Q: What does GFN1-xTB (tight binding) give for brookite TiO2 (space group Pbca) (-3% uniaxial strain along [001], other dimensions held) (remark: doubtful)?
A: The effective mass of electrons is 2.71 m0.
When unstrained TiO2 (anatase, I41/amd) is measured, the electron mass is 1 m_e (approximate).